Simulation summary

crystal	system	functional	remark	Bader charge of the reacting Al atom at the transition state [e]	Bader charge of the reacting O atom at the transition state [e]	Bader charge of the reacting C atom at the transition state [e]	Bader charge of the reacting I atom at the transition state [e]
amorphous Al2O3 with 7.2 OH per nm²	reaction EtI → I* + C2H5* (EtI = iodoethane), 1.11 nm² cell	r2SCAN+rVV10	one patch of a glass that a learned potential made; other bonds change too; the slab has a lower form	2.58	-1.28	0.07	-0.57